Relaxed structures from a DFT study of the ligand transfer F* + BCl3 → Cl* + BFCl2, which hands Cl to a top La atom (originally bonded to 9 F; already with 2 Cl in place of as many F) on LaF3(0001)

They can include metastable forms and reference structures, such as a clean host or a free molecule. Learned potentials proposed many of the starting structures, and made any amorphous part.

A slab (BCl5F79La27), relaxed in r2SCAN+rVV10 with the first 24 atoms held:
112
Lattice="12.3864 0 0 6.1932 10.727 0 0 0 27.5" pbc="T T F"
F 9.851 0.834 6.003
F 6.738 0.966 6.004
F 1.99 1.778 6.003
F 3.66 4.408 6.004
F 12.938 4.535 6
F 8.18 5.353 6.004
F 9.845 7.982 6
F 6.738 8.114 6.003
F 14.376 8.937 6
F 10.323 3.577 6.57
F 16.513 7.152 6.57
F 10.322 10.725 6.57
F 0 0 7.025
F 6.193 3.575 7.03
F 12.386 7.151 7.018
La 8.314 2.275 7.205
La 4.007 2.389 7.205
La 12.455 2.486 7.204
La 14.505 5.848 7.205
La 10.198 5.968 7.205
La 6.259 6.062 7.205
La 8.312 9.424 7.204
La 16.392 9.543 7.204
La 12.455 9.638 7.205
F 2.061 3.569 8.011
F 8.252 7.16 8.014
F 14.459 10.725 8.009
F 2.282 0.903 8.4
F 5.84 1.17 8.423
F 10.464 1.526 8.414
F 8.453 4.475 8.401
F 12.026 4.726 8.409
F 4.281 5.074 8.414
F 14.657 8.057 8.4
F 5.833 8.308 8.397
F 10.468 8.671 8.434
F 8.126 2.133 9.613
F 12.655 2.344 9.607
F 3.967 2.615 9.633
F 14.321 5.693 9.594
F 6.47 5.972 9.605
F 10.153 6.197 9.592
F 8.079 9.345 9.621
F 12.691 9.575 9.608
F 16.413 9.788 9.616
F 16.5 7.131 10.335
F 10.307 3.597 10.395
F 10.348 10.714 10.383
La 2.118 1.193 10.82
La 10.285 1.241 10.847
F 6.174 3.578 10.821
La 12.38 4.737 10.832
La 4.074 4.788 10.847
La 8.285 4.802 10.818
F 12.4 7.164 10.752
La 6.159 8.292 10.809
La 14.491 8.367 10.807
La 6.203 1.147 10.864
La 10.296 8.349 10.881
F 18.574 10.722 11.007
F 8.236 7.191 11.243
F 14.436 3.554 11.276
F 14.474 10.722 11.292
F 10.491 5.821 12.04
F 14.587 6.212 12.043
F 4.251 2.048 12.128
F 12.065 2.475 12.057
F 8.369 2.623 12.08
F 5.87 5.998 12.078
F 16.593 9.167 12.067
F 12.103 9.522 12.09
F 8.542 9.794 12.095
F 8.176 5.299 13.145
F 12.674 4.792 13.234
F 6.5 8.429 13.24
F 14.301 8.582 13.238
F 10.227 0.896 13.269
F 6.615 1.012 13.299
F 1.849 1.392 13.264
F 3.74 4.46 13.26
F 10.161 8.133 13.379
F 10.211 3.622 13.679
F 4.162 7.005 13.806
F 10.434 10.724 14.014
F 6.162 3.598 14.101
La 14.481 5.953 14.449
La 3.983 2.381 14.52
La 8.293 2.371 14.51
La 12.198 2.473 14.453
La 10.236 5.878 14.493
La 6.29 6.03 14.49
La 16.53 9.327 14.456
La 12.493 9.586 14.502
La 8.296 9.666 14.455
F 12.361 7.158 14.613
F 12.336 0.01 14.783
F 14.296 3.555 15.003
F 8.267 7.296 15.035
F 14.581 10.65 15.017
F 8.337 4.561 15.526
F 11.795 4.507 15.627
F 14.897 7.967 15.624
F 2.466 0.9 15.698
F 10.294 1.9 15.713
F 5.717 8.077 15.672
F 10.37 8.812 15.898
Cl 6.027 1.359 16.271
Cl 4.276 4.917 16.258
B 10.622 8.474 17.305
Cl 10.284 6.652 17.471
Cl 12.439 8.803 17.525
Cl 9.535 9.484 18.319

A slab (BCl5F79La27), relaxed in r2SCAN+rVV10 with the first 24 atoms held:
112
Lattice="12.3864 0 0 6.1932 10.727 0 0 0 27.5" pbc="T T F"
F 9.851 0.834 6.003
F 6.738 0.966 6.004
F 1.99 1.778 6.003
F 3.66 4.408 6.004
F 12.938 4.535 6
F 8.18 5.353 6.004
F 9.845 7.982 6
F 6.738 8.114 6.003
F 14.376 8.937 6
F 10.323 3.577 6.57
F 16.513 7.152 6.57
F 10.322 10.725 6.57
F 0 0 7.025
F 6.193 3.575 7.03
F 12.386 7.151 7.018
La 8.314 2.275 7.205
La 4.007 2.389 7.205
La 12.455 2.486 7.204
La 14.505 5.848 7.205
La 10.198 5.968 7.205
La 6.259 6.062 7.205
La 8.312 9.424 7.204
La 16.392 9.543 7.204
La 12.455 9.638 7.205
F 14.447 3.574 8.006
F 8.255 7.157 8.015
F 14.456 10.722 8.012
F 2.274 0.9 8.426
F 5.843 1.167 8.42
F 10.474 1.516 8.413
F 8.465 4.471 8.4
F 12.027 4.72 8.414
F 4.277 5.084 8.403
F 14.656 8.057 8.407
F 5.836 8.312 8.402
F 10.469 8.68 8.412
F 8.136 2.125 9.608
F 12.667 2.352 9.619
F 3.959 2.629 9.613
F 14.309 5.697 9.592
F 6.469 5.963 9.594
F 10.18 6.203 9.582
F 8.095 9.324 9.624
F 12.677 9.552 9.617
F 16.404 9.783 9.633
F 16.505 7.137 10.331
F 4.141 0.019 10.377
F 10.322 3.577 10.393
F 6.186 3.576 10.792
La 12.388 4.724 10.84
La 4.086 4.788 10.819
La 8.295 4.79 10.809
F 12.392 7.162 10.834
La 6.171 8.282 10.82
La 10.283 8.374 10.833
La 14.498 8.357 10.827
La 6.209 1.149 10.853
La 2.107 1.203 10.875
La 10.297 1.231 10.852
F 6.194 10.709 10.988
F 8.254 7.174 11.209
F 2.061 3.566 11.309
F 14.468 10.71 11.308
F 10.462 5.738 12.019
F 14.609 6.185 12.028
F 4.255 2.132 12.084
F 12.122 2.441 12.079
F 8.363 2.612 12.071
F 5.877 5.987 12.053
F 16.615 9.15 12.111
F 12.05 9.574 12.086
F 8.542 9.807 12.11
F 8.177 5.289 13.139
F 10.196 0.864 13.239
F 6.633 8.3 13.234
F 6.528 1.065 13.287
F 3.826 4.536 13.252
F 12.627 4.851 13.274
F 10.17 8.074 13.283
F 14.228 8.491 13.256
F 1.929 1.448 13.4
F 10.239 3.556 13.671
F 4.173 7.064 13.8
F 4.134 0.119 13.97
F 6.194 3.614 14.101
La 10.269 5.827 14.433
La 14.498 6.016 14.432
La 8.302 2.317 14.493
La 4.067 2.483 14.452
La 12.22 2.453 14.518
La 6.289 6.048 14.46
La 16.517 9.374 14.507
La 8.385 9.508 14.523
La 12.324 9.575 14.477
F 12.356 7.14 14.743
F 6.221 10.702 14.66
F 14.342 3.607 14.956
F 14.496 10.598 14.955
F 8.334 7.18 15.111
F 8.431 4.49 15.513
F 5.744 8.078 15.638
F 10.263 1.723 15.661
F 11.703 4.497 15.691
F 14.93 7.97 15.682
F 10.43 8.941 15.7
F 2.535 0.995 16.007
Cl 4.303 4.944 16.249
Cl 6.021 1.312 16.256
B 2.016 0.853 17.378
Cl 12.874 1.915 17.452
Cl 7.738 9.775 17.493
Cl 3.255 1.357 18.562

A slab (BCl5F79La27), relaxed in r2SCAN+rVV10 with the first 24 atoms held:
112
Lattice="12.3864 0 0 6.1932 10.727 0 0 0 27.5" pbc="T T F"
F 9.851 0.834 6.003
F 6.738 0.966 6.004
F 1.99 1.778 6.003
F 3.66 4.408 6.004
F 12.938 4.535 6
F 8.18 5.353 6.004
F 9.845 7.982 6
F 6.738 8.114 6.003
F 14.376 8.937 6
F 10.323 3.577 6.57
F 16.513 7.152 6.57
F 10.322 10.725 6.57
F 0 0 7.025
F 6.193 3.575 7.03
F 12.386 7.151 7.018
La 8.314 2.275 7.205
La 4.007 2.389 7.205
La 12.455 2.486 7.204
La 14.505 5.848 7.205
La 10.198 5.968 7.205
La 6.259 6.062 7.205
La 8.312 9.424 7.204
La 16.392 9.543 7.204
La 12.455 9.638 7.205
F 2.065 3.575 8.04
F 8.252 7.153 8.031
F 14.456 10.724 8.039
F 2.299 0.92 8.428
F 5.851 1.122 8.408
F 10.438 1.518 8.396
F 8.491 4.492 8.401
F 12.032 4.702 8.401
F 4.251 5.103 8.396
F 14.668 8.083 8.387
F 5.849 8.284 8.4
F 10.441 8.682 8.403
F 8.057 2.212 9.608
F 12.631 2.274 9.595
F 4.112 2.654 9.604
F 14.248 5.795 9.585
F 6.453 5.871 9.609
F 10.238 6.221 9.594
F 8.065 9.346 9.629
F 12.627 9.465 9.628
F 16.475 9.784 9.63
F 4.118 0.029 10.331
F 10.331 3.564 10.338
F 4.129 7.143 10.271
La 10.313 1.23 10.826
La 12.371 4.735 10.82
La 4.124 4.802 10.815
La 8.313 4.764 10.831
La 6.152 8.302 10.826
La 14.494 8.317 10.807
La 10.301 8.398 10.834
La 2.088 1.19 10.884
La 6.17 1.168 10.854
F 12.369 7.155 10.99
F 6.203 3.592 11.102
F 6.2 10.699 11.082
F 2.08 3.582 11.183
F 8.25 7.162 11.24
F 14.452 10.705 11.219
F 12.22 2.544 12.046
F 10.331 5.627 12.03
F 14.763 6.077 12.025
F 4.091 2.108 12.078
F 8.508 2.509 12.073
F 5.862 6.147 12.057
F 16.484 9.101 12.13
F 8.616 9.735 12.114
F 12.011 9.769 12.12
F 10.598 0.81 13.143
F 13.89 8.185 13.131
F 8.044 5.003 13.234
F 12.568 5.058 13.213
F 6.305 1.509 13.277
F 4.166 4.556 13.286
F 10.353 8.025 13.28
F 6.516 8.447 13.261
F 1.863 1.255 13.39
F 10.31 3.464 13.691
F 16.452 7.162 13.878
F 4.171 0.094 14.037
F 14.446 10.659 14.267
La 10.307 5.758 14.447
La 6.14 6.098 14.442
La 14.423 6.055 14.427
La 12.266 2.343 14.49
La 8.292 2.385 14.493
La 4.193 2.455 14.451
La 12.328 9.438 14.509
La 8.408 9.503 14.527
La 16.567 9.509 14.54
F 14.4 3.577 14.622
F 6.245 3.699 14.733
F 8.287 7.121 14.937
F 6.301 10.669 14.892
F 12.314 7.062 15.042
F 14.698 8.297 15.54
F 10.2 1.363 15.554
F 11.85 4.396 15.619
F 8.799 4.392 15.672
F 5.707 8.069 15.689
F 10.363 8.859 15.712
F 2.571 1.064 15.979
Cl 6.193 1.062 16.274
Cl 4.065 5.077 16.292
B 2.088 0.944 17.365
Cl 12.932 1.992 17.442
Cl 7.859 9.866 17.553
Cl 3.352 1.524 18.492

A slab (BCl5F79La27), relaxed in r2SCAN+rVV10 with the first 24 atoms held:
112
Lattice="12.3864 0 0 6.1932 10.727 0 0 0 27.5" pbc="T T F"
F 9.851 0.834 6.003
F 6.738 0.966 6.004
F 1.99 1.778 6.003
F 3.66 4.408 6.004
F 12.938 4.535 6
F 8.18 5.353 6.004
F 9.845 7.982 6
F 6.738 8.114 6.003
F 14.376 8.937 6
F 10.323 3.577 6.57
F 16.513 7.152 6.57
F 10.322 10.725 6.57
F 0 0 7.025
F 6.193 3.575 7.03
F 12.386 7.151 7.018
La 8.314 2.275 7.205
La 4.007 2.389 7.205
La 12.455 2.486 7.204
La 14.505 5.848 7.205
La 10.198 5.968 7.205
La 6.259 6.062 7.205
La 8.312 9.424 7.204
La 16.392 9.543 7.204
La 12.455 9.638 7.205
F 2.061 3.569 8.011
F 8.252 7.16 8.014
F 14.459 10.725 8.01
F 2.282 0.903 8.4
F 5.84 1.17 8.423
F 10.464 1.526 8.414
F 8.454 4.475 8.401
F 12.026 4.726 8.409
F 4.281 5.074 8.414
F 14.657 8.057 8.4
F 5.833 8.308 8.397
F 10.468 8.671 8.434
F 8.126 2.133 9.613
F 12.655 2.343 9.607
F 3.967 2.615 9.633
F 14.32 5.694 9.594
F 6.47 5.972 9.605
F 10.154 6.197 9.591
F 8.078 9.345 9.621
F 12.691 9.574 9.608
F 16.413 9.788 9.617
F 16.5 7.131 10.334
F 10.307 3.597 10.395
F 10.348 10.714 10.382
La 2.118 1.193 10.82
La 10.285 1.241 10.847
F 6.174 3.578 10.822
La 12.38 4.737 10.832
La 4.074 4.788 10.847
La 8.285 4.802 10.818
F 12.4 7.164 10.754
La 6.159 8.292 10.809
La 14.491 8.367 10.807
La 6.203 1.147 10.864
La 10.296 8.35 10.881
F 18.574 10.722 11.009
F 8.236 7.192 11.243
F 14.436 3.554 11.276
F 14.474 10.722 11.292
F 10.49 5.821 12.04
F 14.588 6.211 12.043
F 4.251 2.048 12.128
F 12.065 2.476 12.057
F 8.369 2.622 12.08
F 5.87 5.998 12.078
F 16.592 9.166 12.067
F 12.102 9.523 12.089
F 8.543 9.794 12.095
F 8.176 5.298 13.145
F 12.673 4.794 13.235
F 6.5 8.429 13.239
F 14.3 8.579 13.239
F 10.228 0.896 13.268
F 6.615 1.012 13.299
F 1.849 1.392 13.264
F 3.741 4.461 13.26
F 10.164 8.134 13.381
F 10.211 3.621 13.679
F 4.162 7.005 13.806
F 10.433 10.724 14.013
F 6.162 3.598 14.101
La 14.481 5.954 14.449
La 3.983 2.382 14.519
La 8.292 2.371 14.51
La 12.198 2.473 14.453
La 10.237 5.877 14.493
La 6.29 6.03 14.49
La 16.53 9.327 14.457
La 12.491 9.585 14.502
La 8.296 9.666 14.456
F 12.361 7.158 14.617
F 12.336 0.01 14.784
F 14.296 3.556 15.002
F 8.268 7.296 15.034
F 14.58 10.649 15.016
F 8.338 4.561 15.526
F 11.794 4.505 15.628
F 14.899 7.967 15.625
F 2.466 0.9 15.698
F 10.294 1.898 15.712
F 5.718 8.077 15.672
F 10.368 8.816 15.902
Cl 6.026 1.359 16.27
Cl 4.276 4.917 16.258
B 10.623 8.475 17.307
Cl 10.287 6.651 17.469
Cl 12.441 8.803 17.524
Cl 9.539 9.48 18.328

A slab (BCl5F79La27), relaxed in r2SCAN+rVV10 with the first 24 atoms held:
112
Lattice="12.3864 0 0 6.1932 10.727 0 0 0 27.5" pbc="T T F"
F 9.851 0.834 6.003
F 6.738 0.966 6.004
F 1.99 1.778 6.003
F 3.66 4.408 6.004
F 12.938 4.535 6
F 8.18 5.353 6.004
F 9.845 7.982 6
F 6.738 8.114 6.003
F 14.376 8.937 6
F 10.323 3.577 6.57
F 16.513 7.152 6.57
F 10.322 10.725 6.57
F 0 0 7.025
F 6.193 3.575 7.03
F 12.386 7.151 7.018
La 8.314 2.275 7.205
La 4.007 2.389 7.205
La 12.455 2.486 7.204
La 14.505 5.848 7.205
La 10.198 5.968 7.205
La 6.259 6.062 7.205
La 8.312 9.424 7.204
La 16.392 9.543 7.204
La 12.455 9.638 7.205
F 14.452 3.58 8.019
F 8.257 7.152 8.018
F 14.448 10.724 8.019
F 2.263 0.907 8.393
F 5.841 1.155 8.425
F 10.466 1.505 8.397
F 8.467 4.483 8.395
F 12.039 4.733 8.392
F 4.269 5.075 8.411
F 14.643 8.063 8.382
F 5.855 8.322 8.388
F 10.466 8.666 8.422
F 8.132 2.152 9.606
F 12.64 2.385 9.603
F 3.973 2.6 9.629
F 14.299 5.762 9.623
F 6.464 5.969 9.598
F 10.217 6.188 9.615
F 8.131 9.325 9.633
F 12.64 9.522 9.642
F 16.383 9.756 9.609
F 4.141 7.135 10.305
F 4.135 0.007 10.392
F 10.304 3.569 10.376
La 2.096 1.209 10.814
La 10.279 1.215 10.818
F 6.175 3.58 10.755
La 12.359 4.727 10.815
La 4.08 4.79 10.833
La 8.289 4.782 10.804
La 6.19 8.289 10.799
La 14.511 8.351 10.793
F 18.569 10.717 10.808
La 6.197 1.15 10.86
F 12.4 7.166 10.912
La 10.286 8.376 10.89
F 14.447 3.592 11.192
F 8.258 7.153 11.183
F 14.439 10.715 11.188
F 4.356 2.081 12.149
F 12.033 2.38 12.078
F 8.326 2.674 12.089
F 10.503 5.683 12.093
F 5.823 5.941 12.081
F 14.713 6.307 12.12
F 16.687 9.159 12.087
F 11.96 9.578 12.19
F 8.468 9.893 12.154
F 9.863 0.839 13.159
F 2.024 1.736 13.169
F 12.868 4.649 13.169
F 8.179 5.269 13.162
F 6.655 8.142 13.179
F 14.346 8.834 13.178
F 3.78 4.506 13.308
F 9.916 8.041 13.312
F 6.615 0.987 13.352
F 10.298 3.553 13.833
F 12.329 0.028 13.923
F 6.181 3.588 14.085
F 4.182 7.13 14.062
F 12.356 7.158 14.28
F 10.327 10.684 14.335
La 6.279 5.995 14.448
La 8.33 2.337 14.501
La 4.013 2.396 14.511
La 12.411 2.457 14.473
La 10.224 5.864 14.507
La 14.463 5.955 14.491
La 8.139 9.534 14.541
La 16.477 9.524 14.458
La 12.522 9.578 14.558
F 14.427 3.618 15.157
F 8.211 7.155 15.182
F 14.524 10.705 15.205
F 1.865 0.984 15.552
F 10.535 1.477 15.557
F 8.406 4.465 15.555
F 11.997 4.671 15.562
F 14.583 8.079 15.564
F 5.974 8.65 15.59
F 10.489 8.358 15.731
Cl 6.017 1.456 16.325
Cl 4.364 4.992 16.322
B 10.464 8.305 17.186
Cl 10.208 6.54 17.634
Cl 12.12 8.923 17.701
Cl 9.065 9.397 17.671

A slab (BCl5F79La27), relaxed in r2SCAN+rVV10 with the first 24 atoms held:
112
Lattice="12.3864 0 0 6.1932 10.727 0 0 0 27.5" pbc="T T F"
F 9.851 0.834 6.003
F 6.738 0.966 6.004
F 1.99 1.778 6.003
F 3.66 4.408 6.004
F 12.938 4.535 6
F 8.18 5.353 6.004
F 9.845 7.982 6
F 6.738 8.114 6.003
F 14.376 8.937 6
F 10.323 3.577 6.57
F 16.513 7.152 6.57
F 10.322 10.725 6.57
F 0 0 7.025
F 6.193 3.575 7.03
F 12.386 7.151 7.018
La 8.314 2.275 7.205
La 4.007 2.389 7.205
La 12.455 2.486 7.204
La 14.505 5.848 7.205
La 10.198 5.968 7.205
La 6.259 6.062 7.205
La 8.312 9.424 7.204
La 16.392 9.543 7.204
La 12.455 9.638 7.205
F 14.448 3.576 7.997
F 8.258 7.156 8.007
F 14.455 10.723 8.007
F 2.256 0.896 8.414
F 5.836 1.178 8.427
F 10.484 1.514 8.407
F 8.463 4.468 8.407
F 12.021 4.729 8.417
F 4.283 5.076 8.412
F 14.653 8.048 8.406
F 5.839 8.328 8.383
F 10.478 8.671 8.435
F 8.172 2.11 9.607
F 12.663 2.404 9.619
F 3.904 2.606 9.622
F 14.319 5.688 9.607
F 6.479 6.016 9.584
F 10.177 6.189 9.599
F 8.127 9.308 9.62
F 12.675 9.567 9.615
F 16.381 9.762 9.619
F 4.141 0.016 10.429
F 4.128 7.126 10.36
F 10.303 3.587 10.47
F 6.171 3.575 10.604
La 10.289 1.219 10.83
La 4.077 4.768 10.832
La 8.262 4.8 10.817
F 12.408 7.172 10.785
La 6.181 8.29 10.784
La 14.505 8.37 10.817
F 6.195 10.717 10.831
La 2.1 1.222 10.851
La 6.213 1.165 10.854
La 12.372 4.743 10.852
La 10.293 8.36 10.872
F 8.268 7.172 11.205
F 14.431 3.584 11.326
F 14.449 10.711 11.255
F 5.916 5.866 12.041
F 4.331 2.177 12.108
F 12.104 2.375 12.085
F 8.231 2.661 12.08
F 10.507 5.831 12.065
F 14.614 6.238 12.06
F 16.663 9.184 12.1
F 12.055 9.538 12.103
F 8.495 9.824 12.115
F 6.702 8.129 13.126
F 9.905 0.848 13.153
F 8.223 5.279 13.166
F 6.538 1.014 13.318
F 2.019 1.577 13.298
F 3.841 4.568 13.281
F 12.652 4.809 13.281
F 14.29 8.607 13.269
F 10.159 8.156 13.452
F 10.251 3.501 13.702
F 4.253 7.126 13.87
F 18.547 10.715 14.029
F 4.094 0.057 14.128
F 6.208 3.603 14.104
La 6.32 6.026 14.438
La 14.544 6.06 14.446
La 8.309 2.299 14.496
La 12.334 2.444 14.489
La 4.032 2.47 14.498
La 10.295 5.782 14.51
La 8.195 9.484 14.468
La 16.478 9.492 14.496
La 12.358 9.595 14.495
F 12.373 7.16 14.634
F 14.377 3.708 14.981
F 8.325 7.156 15.125
F 14.439 10.624 15.075
F 10.443 1.415 15.548
F 8.456 4.429 15.542
F 6.007 8.456 15.521
F 11.732 4.362 15.707
F 14.976 8 15.683
F 10.234 8.979 16.051
Cl 1.933 0.988 16.286
Cl 5.973 1.367 16.293
Cl 4.361 5.008 16.274
F 12.267 8.816 16.971
B 10.921 8.564 17.283
Cl 10.656 6.716 17.421
Cl 10.317 9.479 18.692

A slab (BCl5F79La27), relaxed in r2SCAN+rVV10 with the first 24 atoms held:
112
Lattice="12.3864 0 0 6.1932 10.727 0 0 0 27.5" pbc="T T F"
F 9.851 0.834 6.003
F 6.738 0.966 6.004
F 1.99 1.778 6.003
F 3.66 4.408 6.004
F 12.938 4.535 6
F 8.18 5.353 6.004
F 9.845 7.982 6
F 6.738 8.114 6.003
F 14.376 8.937 6
F 10.323 3.577 6.57
F 16.513 7.152 6.57
F 10.322 10.725 6.57
F 0 0 7.025
F 6.193 3.575 7.03
F 12.386 7.151 7.018
La 8.314 2.275 7.205
La 4.007 2.389 7.205
La 12.455 2.486 7.204
La 14.505 5.848 7.205
La 10.198 5.968 7.205
La 6.259 6.062 7.205
La 8.312 9.424 7.204
La 16.392 9.543 7.204
La 12.455 9.638 7.205
F 14.446 3.578 8.002
F 8.261 7.155 8.012
F 14.452 10.72 8.012
F 2.257 0.899 8.416
F 5.839 1.168 8.431
F 10.483 1.502 8.403
F 8.468 4.471 8.405
F 12.027 4.72 8.413
F 4.276 5.083 8.416
F 14.658 8.052 8.411
F 5.844 8.327 8.393
F 10.469 8.683 8.411
F 8.165 2.106 9.606
F 12.662 2.388 9.623
F 3.911 2.616 9.614
F 14.297 5.712 9.605
F 6.48 6.004 9.584
F 10.214 6.203 9.588
F 8.125 9.317 9.625
F 12.658 9.526 9.622
F 16.384 9.761 9.63
F 4.141 0.037 10.411
F 10.306 3.566 10.411
F 4.134 7.128 10.36
F 6.183 3.577 10.631
La 10.288 1.214 10.828
La 12.37 4.726 10.84
La 4.083 4.768 10.837
La 8.278 4.791 10.81
La 6.189 8.284 10.804
La 14.504 8.349 10.832
La 10.293 8.386 10.833
La 2.099 1.22 10.86
La 6.215 1.167 10.864
F 12.395 7.159 10.901
F 6.193 10.713 10.869
F 8.282 7.163 11.179
F 14.431 3.591 11.314
F 14.447 10.697 11.267
F 10.455 5.697 12.033
F 5.914 5.889 12.044
F 4.328 2.228 12.091
F 12.101 2.398 12.092
F 8.259 2.644 12.077
F 14.648 6.206 12.052
F 16.656 9.164 12.122
F 12.041 9.582 12.101
F 8.509 9.832 12.125
F 6.76 8.12 13.146
F 9.944 0.837 13.16
F 8.204 5.256 13.174
F 6.516 1.052 13.323
F 2.002 1.65 13.292
F 3.869 4.591 13.312
F 12.62 4.859 13.309
F 10.172 8.058 13.297
F 14.239 8.512 13.292
F 10.263 3.463 13.697
F 4.264 7.14 13.875
F 4.076 0.128 13.97
F 6.216 10.708 14.12
F 6.22 3.607 14.169
La 10.308 5.758 14.437
La 6.32 6.046 14.438
La 8.313 2.272 14.493
La 12.34 2.437 14.505
La 4.031 2.487 14.485
La 14.542 6.102 14.453
La 8.323 9.435 14.512
La 16.509 9.502 14.517
La 12.253 9.582 14.487
F 12.356 7.146 14.789
F 14.365 3.735 14.992
F 14.418 10.597 15.039
F 8.377 7.092 15.164
F 6.024 8.389 15.544
F 10.449 1.38 15.568
F 8.528 4.389 15.553
F 11.642 4.359 15.747
F 15.048 8.028 15.727
F 10.369 8.948 15.733
Cl 2.017 0.99 16.293
Cl 5.942 1.302 16.308
Cl 4.378 5.014 16.315
F 13.734 5.871 17.046
B 14.249 5.44 18.201
Cl 14.062 3.769 18.605
Cl 14.983 6.601 19.252
